amorphous InGaZnO4 (cooled at 3 K/ps), In atom (neighbours O at 2.11, 2.16, 2.17 and 2.25 Å; nearest metal Zn at 2.90 Å; 4.98 Å from the defect) with the most spin in its sphere at an O vacancy holding one H (charge 0; as H on metal; the missing O was bonded to 1 In, 1 Ga and 1 Zn; nearest metals Zn at 1.7 Å, In at 2.0 Å, Ga at 2.4 Å, Ga at 3.4 Å and Ga at 3.6 Å)
functional: LAK on r2SCAN geometries
remark: not checked against measurements; a learned potential made the glass; the isotropic part lacks core polarization; this form is never the stable one in HSE06
isotropic hyperfine parameter a for In-115: 2248 MHz
¹¹⁵In HFCC (smallest-magnitude principal component): 2177 MHz
principal value of A(¹¹⁵In) with the second-largest magnitude: 2183 MHz
principal ¹¹⁵In hyperfine coupling constant of greatest magnitude: 2386 MHz